Computed values

MACE-MPA-0 (machine-learned potential) run on Au₄Mn (C2/m) (remark: not the ground state) finished: E_f = -0.1 eV atom⁻¹
PET-MAD-S 1.6 (machine-learned potential) run on Al₂GaPdIr₂Ta₃ (Amm2) finished: E_f = -0.6 eV atom⁻¹
WC run on Zn4SeSTe2 (Aem2) (remark: doubtful: it includes the strain energy of another functional's geometry) finished: E_f = -0.6 eV atom⁻¹
HSE06 run on InAl4AsPSb3 (P1), P1 order with 80% unlike pairs finished: E_f = -0.4 eV atom⁻¹
r2SCAN run on CdAuGa (Pnma) finished: E_f = -0.2 eV atom⁻¹
r2SCAN run on GaInSb₂ (P-4m2) finished: E_f = 0.1 eV atom⁻¹
MS0 run on Pd2HfGe2 (I4/mmm) finished: E_f = -0.6 eV atom⁻¹
MS2 run on Al₅InAs₃Sb₃ (P3m1) (remark: doubtful: it includes the strain energy of another functional's geometry) finished: E_f = -0.3 eV atom⁻¹